First-principles data

[r2SCAN] a-InGaZnO₄ at a low density of 5.24 g/cm³, H atom (neighbours Ga at 1.65 Å (which has 3 O), Ga at 1.84 Å (3 O); nearest O at 2.72 and 2.81 Å) at an O vacancy holding one H (charge +1; as H on metal; the missing O was bonded to 2 Ga and 1 Zn; nearest metals Ga at 1.7 Å, Ga at 1.8 Å, Zn at 3.4 Å, Ga at 3.9 Å and In at 3.9 Å) (remark: such values missed their lab check, which had only other elements; a learned potential made the glass): ²H quadrupolar coupling constant (C_Q) = 0.082 MHz, EFG asymmetry parameter η = 0.09
[r2SCAN] a-InGaZnO (In:Ga:Zn = 1:1:2), H atom (of a hydroxyl; nearest O at 0.970 and 2.63 Å; its O has Zn at 2.01 Å (which has 4 O), Zn at 2.08 Å (5 O), In at 2.36 Å (6 O)) at interstitial H (charge +1; as a hydroxyl; nearest metals Zn at 2.4 Å, Zn at 2.6 Å, Zn at 2.9 Å, In at 2.9 Å and In at 3.4 Å) (remark: such values missed their lab check, which had only other elements; a learned potential made the glass): ²H quadrupolar coupling constant (C_Q) = 0.292 MHz, EFG asymmetry parameter η = 0.02
[LAK on r2SCAN geometries] a-InGaZnO (In:Ga:Zn = 2:2:1), H atom (of a hydroxyl; nearest O at 0.969 and 2.14 Å; its O has In at 2.12 Å (which has 6 O), In at 2.25 Å (4 O), In at 2.43 Å (6 O)) at interstitial H (charge -1; as a hydroxyl; nearest metals Ga at 2.7 Å, In at 2.7 Å, In at 2.8 Å, In at 2.9 Å and In at 3.1 Å) (remark: such values missed their lab check, which had only other elements; a learned potential made the glass; metals trap two of the electrons, and in HSE06 such forms are almost never as stable as charge +1): ²H quadrupolar coupling constant (C_Q) = 0.279 MHz, EFG asymmetry parameter η = 0.03
[r2SCAN] a-InGaZnO (In:Ga:Zn = 5:1:3), H atom (of a hydroxyl; nearest O at 0.983 and 1.88 Å; its O has In at 2.18 Å (which has 6 O), In at 2.20 Å (5 O), Zn at 2.33 Å (5 O)) at interstitial H (charge +1; as a hydroxyl; nearest metals In at 2.5 Å, In at 2.7 Å, Zn at 2.8 Å, In at 2.9 Å and In at 3.0 Å) (remark: such values missed their lab check, which had only other elements; a learned potential made the glass): ²H quadrupolar coupling constant (C_Q) = 0.242 MHz, EFG asymmetry parameter η = 0.02
[HSE06 on r2SCAN geometries] amorphous In-Ga-Zn oxide (In:Ga:Zn = 3:1:1), H atom (of a hydroxyl; nearest O at 0.972 and 2.05 Å; its O has In at 2.20 Å (which has 5 O), In at 2.26 Å (5 O), In at 2.36 Å (4 O)) at an O vacancy holding two H (charge +2; as one H on metal and a hydroxyl; the missing O was bonded to 2 In and 2 Zn; nearest metals In at 2.0 Å, Zn at 2.2 Å, In at 2.4 Å, Zn at 2.7 Å and Zn at 3.1 Å) (remark: such values missed their lab check, which had only other elements; a learned potential made the glass): ²H quadrupolar coupling constant (C_Q) = 0.278 MHz, EFG asymmetry parameter η = 0.03
[LAK on r2SCAN geometries] a-InGaZnO (In:Ga:Zn = 1:3:6), H atom (of a hydroxyl; nearest O at 0.969 and 2.17 Å; its O has Ga at 1.89 Å (which has 4 O), Zn at 2.00 Å (4 O)) at interstitial H (charge +1; as a hydroxyl; nearest metals Ga at 2.4 Å, Zn at 2.4 Å, Ga at 2.6 Å, In at 2.9 Å and Ga at 3.1 Å) (remark: such values missed their lab check, which had only other elements; a learned potential made the glass): ²H quadrupolar coupling constant (C_Q) = 0.283 MHz, EFG asymmetry parameter η = 0.06
[r2SCAN] amorphous ternary oxide containing indium and zinc in a mole ratio of 1 to 3, H atom (neighbours Zn at 1.66 Å (which has 3 O), Zn at 1.74 Å (4 O); nearest O at 2.53 and 2.70 Å) at interstitial H (charge -1; as H on metal; nearest metals Zn at 1.7 Å, Zn at 1.7 Å, Zn at 2.9 Å, In at 2.9 Å and Zn at 3.1 Å) (remark: such values missed their lab check, which had only other elements; a learned potential made the glass; usually not the lowest form at this charge): ²H quadrupolar coupling constant (C_Q) = -0.040 MHz, EFG asymmetry parameter η = 0.86
[HSE06 on r2SCAN geometries] a-InGaZnO (In:Ga:Zn = 10:1:1), H atom (of a hydroxyl; nearest O at 0.992 and 1.85 Å; its O has Zn at 1.97 Å (which has 4 O), In at 2.28 Å (6 O), In at 2.45 Å (6 O)) at interstitial H (charge -1; as a hydroxyl; nearest metals In at 2.6 Å, Zn at 2.6 Å, In at 2.7 Å, In at 2.8 Å and Zn at 2.9 Å) (remark: such values missed their lab check, which had only other elements; a learned potential made the glass; it may ionize in a larger cell; metals trap two of the electrons, and in HSE06 such forms are almost never as stable as charge +1): ²H quadrupolar coupling constant (C_Q) = 0.216 MHz, EFG asymmetry parameter η = 0.03